{"formula": "an isolated pair of neutral Ru and Cs atoms", "case": "lowest electronic state found, classical scattering by the repulsive part of the potential, by centre-of-mass energy", "xc": "scalar-relativistic CCSD(T)", "remark": "not checked against measurements", "transport cross section at 100 eV [Å²]": 5.41, "transport cross section at 300 eV [Å²]": 3.55, "transport cross section at 1000 eV [Å²]": 1.99, "transport cross section at 3000 eV [Å²]": 1.08}
{"formula": "isolated neutral Li–Ba atom pair", "case": "collision treated classically, repulsive wall only, lowest state found, as a function of relative translational energy", "xc": "scalar-relativistic r²SCAN", "remark": "not checked against measurements", "transport cross section at 100 eV [Å²]": 2.52, "transport cross section at 300 eV [Å²]": 1.27, "transport cross section at 1000 eV [Å²]": 0.530, "transport cross section at 3000 eV [Å²]": 0.209}